DFT results

Within r2SCAN, Ga2PdO3 (P21/m, no. 11) (remark: the magnetic order is undecided) is found to have a largest atomic moment of 0.44 μB, a magnetisation of 0.07 T, a size of the spin polarisation at Fermi level of 59 % and a lead of parallel spins over the best other order of 0.0 meV per magnetic atom.